Calculated properties

[r2SCAN+rVV10] fully OH-covered Si-face 4H-SiC(0001) surface (one OH on each surface Si), band of the Si-O stretch of OH bonded to Si (mixed with the motion of the slab's own bonds; the lower in wavenumber of 2 such; 11 modes per cell), cell area 1.0 nm² (remark: an idealized termination): harmonic wavenumber of the lowest mode in the band = 839 cm⁻¹, maximum harmonic wavenumber among the band's modes = 868 cm⁻¹
[r2SCAN+rVV10] stack of α-In2Se3 (fourfold side down), α-In2Se3 (fourfold side down) and α-In2Se3 (fourfold side up) (bottom to top) in AbBcA BcCaB CbAaC stacking, anion positions in capital letters, lowest atomic plane first (remark: not checked against measurements; rough, as the gap is nearly or fully closed): VBM vs. upper vacuum level (at 0.30 of Γ→M) = -5.267 eV, wavefunction weight on layer 1 from the bottom at the valence band edge Ev = 0.00 %, wavefunction weight on layer 2 from the bottom at the valence band edge Ev = 67 %, wavefunction weight on layer 3 from the bottom at the valence band edge Ev = 33 %, E_CBM(Γ) − E_vac (top side) = -5.202 eV, CBM weight on layer 1 from the bottom = 90 %
[HSE06-D3(BJ)//r2SCAN+rVV10] amorphous HfO2 surface with an OH density of 6.7 nm⁻², reaction [C6H5S]* + Hf(NMe2)4 → NMe2* + [C6H5S]Hf(NMe2)3 (Hf(NMe2)4 = tetrakis(dimethylamido)hafnium) at a full inhibitor layer of benzenethiol (bound by PhSH + OH* → C6H5S* + H2O; 4.2 per nm²), 1.19 nm² supercell (remark: not checked against measurements; from a constrained structure, not a true saddle; one patch of a glass that a learned potential made): energy of the transition state with respect to the separated reactants = 1.59 eV, activation barrier relative to the adsorbed state = 2.41 eV
[GGA-PBEsol] polar orthorhombic (space group No. 29) HfO2 co-substituted with Gd (6.25% of cation sites) and Ti (3.12% of cation sites) plus compensating O-site vacancies (1.56% of O sites), stress-free, single Hf29Gd2TiO63 special quasirandom structure, collective polarization reversal through the nonpolar tetragonal intermediate (remark: the same calculation in r2SCAN+rVV10 missed its lab check; the tetragonal structure is distorted; real films switch at far lower fields): intrinsic coercive field from max. dE/dP along the path, forward switching = 12.6 MV/cm, intrinsic Ec from the steepest slope of the path (backward) = 16.4 MV/cm
[B2GP-PLYP-D3(BJ)//ωB97X-D3(BJ)] gas-phase dissociative ionization e⁻ + InBr3(PMe3) → InBr2(PMe3)⁺ + Br + 2 e⁻ (remark: not checked against measurements): minimum energy thermochemically required for the reaction at 0 K = 9.72 eV
[GGA-PBEsol] polar orthorhombic (space group No. 29) ZrO2 co-substituted with Gd (6.25% of cation sites) and Ge (3.12% of cation sites) plus compensating O-site vacancies (1.56% of O sites), fully relaxed at zero stress, one Zr29Gd2GeO63 special quasirandom structure, uniform switching path that exchanges the polar and spacer layers (remark: the same calculation in r2SCAN+rVV10 missed its lab check; real films switch at far lower fields): intrinsic coercive field from max. dE/dP along the path, forward switching = 8.8 MV/cm, intrinsic Ec from the steepest slope of the path (backward) = 6.1 MV/cm
[ωB97X-D3(BJ)] gaseous SnI2⁻, doublet, anion of: tin diiodide: harmonic vibrational frequency of mode 1 of 3 (ascending order) = 50 cm⁻¹, harmonic vibrational frequency of mode 2 of 3 (ascending order) = 166 cm⁻¹, harmonic vibrational frequency of mode 3 of 3 (ascending order) = 175 cm⁻¹
[rev-vdW-DF2] Zn-doped stepped Ir(211) (one dopant atom on the Ir site 0.7 Å below the surface) (remark: this method missed its lab check on pure metals): substitution energy of Zn for Ir relative to bulk Zn and bulk Ir = -0.90 eV, segregation energy ΔE_seg referenced to a like site 4.6 Å beneath the surface (negative values favour this site) = -1.02 eV
[HSE06 ΔSCF on r2SCAN+rVV10 geometries] amorphous SiO2 with 4.1 OH per nm², O atom (in a molecule with no bond to the surface; bonded to 2 H; accepting an H bond from O, donating an H bond to O) of intact adsorbed H2O, coverage 0.69 per nm² (remark: its lab check passed, but had no case like this; one small patch, and a learned potential made the glass; the surface is metastable, as it has a lower form): O 1s XPS peak position on a binding-energy scale zeroed at the adsorbate-free surface's vacuum level and calibrated with one measured line = 539.17 eV, O 1s chemical shift referenced to the substrate's own O 1s line = 1.00 eV
[HSE] gallium dangling bond back-bonded to three nitrogen atoms near the interface of Si3N4 on polar GaN faces, 0.6 Å into the GaN from interface 1, the Ga face, (0001), of GaN against Si3N4, total charge +1, reaction: Ga-H + H on an anion → bare Ga + H2 (remark: one path at one site in one model; not checked against measurements): ETS − EIS = 0.36 eV, energy of the transition state relative to the final state = 0.96 eV, energy change of the reaction (products minus reactants) = -0.60 eV
[r2SCAN+rVV10] Si(100)-(2×1), with one F on each dimer atom, etch step (*Si)2(*SiF)Si• + SF6(g) → (*Si)2(*SiF)SiF + SF5(g) (the dangling bond taking F from SF6), 1.18 nm² cell: ΔZPE of activation from the adsorbed state = -0.08 eV, zero-point vibrational energy correction to the TS energy, with separated reactants as the zero of energy = -0.07 eV, zero-point energy correction to the pre-reaction adsorption energy = 0.01 eV, zero-point correction to ΔEr, non-interacting reactants to non-interacting products = -0.08 eV
[ωB97M-V//ωB97X-D3(BJ)] gas-phase dissociative ionization e⁻ + InMe2(NSi2H6) → InMe2⁺ + NSi2H6 + 2 e⁻ (remark: not checked against measurements): minimum energy thermochemically required for the reaction at 0 K = 9.52 eV
[PBE0-D3(BJ)/SMD//B3LYP-D4] hydrolysis of the Si–O bond in Si(OH)3-OAl(OH)2(H2O) (aluminum silicate cluster model) by water in aqueous solution, neat H₂O, 3 added explicit H₂O, associative route other than the lowest-lying one located (remark: this method missed its lab check; the metal has fewer neighbors than in many solids, so may react far more easily than its film; the metal may hold too few waters; forms with a further bridge, which can be much lower, were left out): activation free energy at 25 °C (largest rise from the reactants or any earlier minimum) = 85.9 kJ/mol
[DD-r2SCAN] β-Si3N4 [P63/m], Se on N's site, on the N site with 3 Si neighbours at a mean 1.74 Å, net spin 0 μB at charge -1 and 1 μB at charge -2, in a metastable form at charge -1 (remark: it has rearranged away from the named sites; one charge is never the lowest (negative U); such values missed their lab check): vertical emission energy for radiative capture of an electron by the defect in charge state -1 = 0.82 eV, E_abs for electron photoemission to the conduction band from q = -2 (vertical) = 3.23 eV, vertical luminescence energy for valence-band hole capture, initial defect charge -2 = 3.72 eV, vertical optical ionization energy, hole to the valence band, initial charge state -1 = 6.13 eV
[a mean-field microkinetic model on r2SCAN+rVV10//rev-vdW-DF2 (worse than guessing on published processes)] thermal ALD of Mo on Mo(110) using MoO2Cl2 and (CH3)2NNH2, doses: 10 Pa for 2 s then 100 Pa for 10 s, with 5 s purges (remark: this model missed its lab check; saturation is unsure, as dense layers rebuild the surface; no growth of Mo, with solid MoO2 favoured; that may be false, as this functional puts deposition too far uphill): net Mo deposition per ALD cycle at 300 °C = 0.00 atoms/nm², net Mo deposition per ALD cycle at 400 °C = 0.00 atoms/nm²
[RPBE//rev-vdW-DF2] adsorbed H2 on Si/Ti-terminated Ti5Si3(0001) (remark: the same calculation in rev-vdW-DF2 missed its lab check on binding energies; the program warned about an electronic state): adsorption free energy in the harmonic approximation at 200 °C and 10 Pa = 0.79 eV, adsorption free energy in the harmonic approximation at 300 °C and 10 Pa = 0.97 eV, adsorption free energy in the harmonic approximation at 400 °C and 10 Pa = 1.16 eV
[ωB97X-D3(BJ)] gaseous ZnMe(NEt2)⁻, doublet, anion of: (diethylamido)(methyl)zinc (remark: the ion is at best metastable): ZPVE = 4.664 eV
[LAK on r2SCAN geometries] In2O3 with an amorphous structure, O atom (bonded to 4 In; 2.92 Å from the defect) at an O vacancy (charge +2; the missing O was bonded to 4 In; nearest metals In at 2.0 Å, In at 2.4 Å, In at 2.5 Å, In at 2.7 Å and In at 3.2 Å) (remark: such values missed their lab check; a learned potential made the glass; includes a lasting rearrangement of the glass): C_Q(¹⁷O) = 2.42 MHz
[r2SCAN+rVV10] polar Pca2₁ ZrO2 with cation-site fractions of 3.12% La and 3.12% Ta, no applied stress, one SQS realization with cell contents Zr30LaTaO64 (remark: not checked against measurements): mean optical dielectric constant = 5.07
[optB88-vdW//rev-vdW-DF2] surface reaction BH2F_ads → BH2_ads + F_ads on single-crystal Rh(211) (remark: not checked against measurements): ΔE of reaction with adsorbates at infinite separation = 0.56 eV
[harmonic transition-state theory on rev-vdW-DF2] formation of EtCp_ads and H_ads from EtCpH_ads on the Co(0001) slab, EtCpH: 1-ethylcyclopentadiene (remark: this method missed its lab check on barriers): 200 °C forward rate constant, log10(k/s⁻¹) = 11.5, 300 °C forward rate constant, log10(k/s⁻¹) = 11.8, 400 °C forward rate constant, log10(k/s⁻¹) = 12.1, log10 of the backward rate constant in site⁻¹ s⁻¹ at 300 °C and unit coverages = 5.3, log₁₀ of the surface reaction probability per collision from the gas phase at 300 °C = 0.0
[scalar-relativistic r2SCAN] isolated neutral He–Mo atom pair, positive sign corresponds to δ+ on Mo, lowest electronic state obtained: net electric dipole at a pair distance of 2.2 Å = -1.49 D, net electric dipole at a pair distance of 2.4 Å = -1.12 D, net electric dipole at a pair distance of 2.6 Å = -0.82 D, net electric dipole at a pair distance of 2.8 Å = -0.59 D, net electric dipole at a pair distance of 3 Å = -0.42 D
[r²SCAN] copper [Fm-3m, no. 225], substitutional-interstitial Mo-O pair (Mo on the Cu site), supercell with 108 lattice sites (remark: not checked against measurements; only an order of magnitude, with no vibrational entropy): log₁₀ Keq for the pairing reaction X + Y ⇌ XY at 100 °C (dilute limit, concentrations normalized per host atom) = 10.1, log₁₀ Keq for the pairing reaction X + Y ⇌ XY at 400 °C (dilute limit, concentrations normalized per host atom) = 5.9
[scalar-relativistic r2SCAN] an isolated pair of neutral Co and Ba atoms, lowest electronic state found, relative to the separate atoms (remark: not checked against measurements; r2SCAN's free Co atom has a configuration that isn't the lowest in CCSD(T)): V(r = 1 Å) = 142.9 eV, V(r = 1.1 Å) = 85.92 eV, V(r = 1.2 Å) = 51.88 eV, V(r = 1.3 Å) = 31.02 eV, V(r = 1.4 Å) = 17.97 eV, V(r = 1.5 Å) = 9.777 eV